compound	space group	case	method	remark	result
TaCrC₂	P6̄m2, No. 187	at 10 GPa	DFT-PBE	-	average DOS within approximately ±0.2 eV of the Fermi level 0.646 states/eV per atom; mean carrier speed at the Fermi energy 3.660 10⁵ m/s
hexagonal tungsten carbide	P6̄m2, No. 187	+0.5% biaxial strain in the (0001) plane	DFT-PBE	-	average DOS within approximately ±0.2 eV of the Fermi level 0.149 states/eV per atom; strain-induced change in total energy 1.390 meV/atom; average of the two in-plane principal stresses (tension taken as positive) 4.248 GPa; mean carrier speed at the Fermi energy 4.991 10⁵ m/s
Zr₂VRu₃Si₃	Amm2, No. 38	-	RPBE	-	average DOS within approximately ±0.2 eV of the Fermi level 0.617 states/eV per atom; spin polarization ratio near the Fermi energy 24.55 %; maximum local spin moment 1.093 μB
RuCo	R3̄m, No. 166	-	vdW-DF	not the ground state	average DOS within approximately ±0.2 eV of the Fermi level 1.379 states/eV per atom; mean carrier speed at the Fermi energy 4.136 10⁵ m/s; spin polarization ratio near the Fermi energy -5.96 %; maximum local spin moment 0.874 μB
Mn₃Al	Fm3̄m, No. 225	-	DFT (LDA)	not the ground state	average DOS within approximately ±0.2 eV of the Fermi level 1.336 states/eV per atom; mean carrier speed at the Fermi energy 1.848 10⁵ m/s; maximum local spin moment 0.908 μB
FeZn3C4	Immm	at 12 GPa	LAK	-	average DOS within approximately ±0.2 eV of the Fermi level 0.315 states/eV per atom
AuCuSn8	C222	-	DFT (r2SCAN)	-	average DOS within approximately ±0.2 eV of the Fermi level 0.404 states/eV per atom
PtIrGeSi	Pmn2₁, No. 31	-1% uniaxial strain along [010]	r2SCAN+rVV10	-	average DOS within approximately ±0.2 eV of the Fermi level 0.129 states/eV per atom
TaMoS₂Te₂	P6̄m2, No. 187	-0.8% uniaxial strain along [0001]	DFT (LDA)	-	average DOS within approximately ±0.2 eV of the Fermi level 0.647 states/eV per atom; strain-induced change in total energy 0.420 meV/atom; uniaxial stress σ (positive in tension) -0.495 GPa
ordered Hf₀.₅Ti₀.₅CrN₂	P2/m, No. 10	on the lattice of HfTiV2N4	SCAN	doubtful	average DOS within approximately ±0.2 eV of the Fermi level 0.213 states/eV per atom; spin polarization ratio near the Fermi energy -84.16 %; maximum local spin moment 2.502 μB
ordered Sn₀.₃Si₀.₇	R3m, No. 160	+0.75% biaxial strain in the (0001) plane	TPSS	-	average DOS within approximately ±0.2 eV of the Fermi level 0.044 states/eV per atom
AgAu₄Pd	P6̄m2, No. 187	at 9 GPa	DFT (r2SCAN)	doubtful	average DOS within approximately ±0.2 eV of the Fermi level 0.302 states/eV per atom